Calculations on As2 Ba1 Rb2 Tl1 (space group Pmc21, #26) with r²SCAN+rVV10 yield a mean Bader basin volume V_Bader of Rb of 29.9 Å^3, a mean Bader basin volume V_Bader of Ba of 29.4 Å^3, a mean Bader basin volume V_Bader of Tl of 31.9 Å^3 and a mean Bader basin volume V_Bader of As of 41.6 Å^3.

Calculations on Ag2 As1 K1 S1 Se3 (space group Cm, #8) with r²SCAN+rVV10 yield a mean Bader basin volume V_Bader of K of 20.6 Å^3, a mean Bader basin volume V_Bader of Ag of 23.5 Å^3, a mean Bader basin volume V_Bader of As of 16.7 Å^3, a mean Bader basin volume V_Bader of Se of 30.6 Å^3 and a mean Bader basin volume V_Bader of S of 27.3 Å^3.